Computed values

Q: What does ωB97M-V without VV10//ωB97X-D3(BJ) give for gaseous Cr(CO)5(N2) (name: pentacarbonyl(dinitrogen)chromium) (remark: not checked against measurements)?
A: The rotationally averaged electronic polarisability in the static limit is 18.7 Å³.